compound & system & functional & result \\
\hline
first intermediate in the aqueous cleavage of the Si-O bond of Si(OH)3-OB(OH)3⁻ (a cluster model of borosilicate glass) by two HF & 3 further explicit waters, etchant at 1 mol/L, its parts already together, associative path; at this point: adduct & B3LYP-D4/C-PCM & Si–O_LG distance (LG: leaving group) 1.643 Å; length of the new Si-F bond 1.869 Å; angle of the new bond relative to the bond to the leaving group 90 ° \\
second transition state (TS2) in the mechanism by which HF cleaves the Si–O bond of SiF3-OSi(OH)3 (a cluster representing SiO2) in water & 1 further explicit water, etchant at 1 mol/L, associative path; at this point: H transfer & B3LYP-D4/C-PCM & Si–O_LG distance (LG: leaving group) 1.800 Å; absolute value of the imaginary frequency 206 cm⁻¹ \\
product adduct in the gas-phase ligand-exchange reaction of HfH3(CH3O) with SiH4 to give HfH4 and SiH3OCH3 & multiplicity: singlet & ωB97X-D3(BJ) & d(Si–O) for the bond formed by the reaction 1.74 Å; Mayer bond order of the new Si–O bond made by the reaction 0.73 \\
TS3 (SiF3-OSi(OH)3 + HF, Si–O cleavage path, SiO2 cluster model, aq.) & 2 further explicit waters, etchant at 1 mol/L, associative path; at this point: Si-O breaks and H transfer & B3LYP-D4/C-PCM & Si–O_LG distance (LG: leaving group) 2.619 Å; absolute value of the imaginary frequency 68 cm⁻¹ \\
TS3 (SiF3-OSiH3 + HF, Si–O cleavage path, SiO2 cluster model, aq.) & 2 further explicit waters, etchant at 1 mol/L, associative path; at this point: Si-O breaks & B3LYP-D4/C-PCM & Si–O_LG distance (LG: leaving group) 2.925 Å; absolute value of the imaginary frequency 64 cm⁻¹ \\
first intermediate in the aqueous cleavage of the Si-O bond of Si(C6H5)(OH)2-OSiH3 (a cluster model of a low-k film or a silane's monolayer) by water (helped by H3PO4) & 3 further explicit waters, etchant at 1 mol/L, associative path; at this point: adduct & B3LYP-D4/C-PCM & Si–O_LG distance (LG: leaving group) 1.727 Å \\
the third transition state in the aqueous cleavage of the Si-O bond of Si(OH)3-OSO2OH (a cluster model of SiO2 in sulfuric acid) by HO2⁻ (keeping its O-O bond) & 3 further explicit waters, etchant at 1 mol/L, associative path; at this point: Si-O breaks & B3LYP-D4/C-PCM & Si–O_LG distance (LG: leaving group) 2.263 Å; absolute value of the imaginary frequency 143 cm⁻¹ \\
intermediate in the aqueous cleavage of the Si-O bond of Si(OH)2-O in the ring Si(OH)2O(SiH2O) (a cluster model of strained SiO2) by F⁻ with NH4⁺ & 3 further explicit waters, etchant at 1 mol/L, its parts already together, associative path; at this point: adduct & B3LYP-D4/C-PCM & Si–O_LG distance (LG: leaving group) 1.883 Å; length of the new Si-F bond 1.684 Å; angle of the new bond relative to the bond to the leaving group 171 ° \\